When Sn2AuIn2 (#156) is calculated with WC, the N(E) within ~0.2 eV of EF is 0.428 states/eV per atom.
We ran DFT-PBEsol on Ti2PbMgO6 (#25) and found that its VRH shear modulus G is 23.96 GPa, its aggregate Young's modulus Y (VRH) is 64.01 GPa, its Poisson's ratio (Hill) is 0.336, its longitudinal wave velocity of the polycrystalline aggregate is 4.179 km/s and its vt (polycrystal) is 2.078 km/s.
We ran WC on Bi2PdLa (#129) and found that its N(E) within ~0.2 eV of EF is 0.654 states/eV per atom.
When Si7C (#25) is calculated with DFT-r2SCAN (remark: without LO-TO splitting), the highest-frequency Γ mode without LO–TO splitting is 700 1/cm.
When RhLa2 (#58) is calculated with r²SCAN+SOC, the N(E) within ~0.4 eV of EF is 0.968 states/eV per atom.
We ran DFT-PBEsol on BiLuSr2O6 (#225) (remark: doubtful) and found that its hole effective mass (harmonic mean over directions) is 0.874 mₑ.
When KLi2LaP2 (P-3m1) is calculated with DFT-r2SCAN, the effective mass of electrons is 0.90 mₑ.
When La3Y3Bi3Te2Se (Cm) (at 3 GPa) is calculated with DFT-HSE06, the cell volume per atom is 30 A^3/atom.